Computed values

PBE0-D3(BJ)//ωB97X-D3(BJ) run on gaseous MoO2Cl(OtBu), name: (tert-butoxo)chlorodioxomolybdenum (remark: not checked against measurements) finished: ionization energy without geometry relaxation = 10.66 eV, adiabatic ionization energy = 9.90 eV, vertical electron affinity EA_v = 0.90 eV, adiabatic electron affinity = 1.84 eV, VDE (anion) = 2.56 eV
B2GP-PLYP-D3(BJ)//ωB97X-D3(BJ) run on gaseous AlMe2(OH2), name: aquadimethylaluminium (remark: not checked against measurements) finished: ionization energy without geometry relaxation = 6.04 eV, adiabatic ionization energy = 4.90 eV, vertical electron affinity EA_v = 0.24 eV, EA (adiabatic, anion made up of loosely associated fragments) = 0.75 eV, E(neutral) − E(anion) at the optimised anion geometry (weakly bound fragments) = 1.48 eV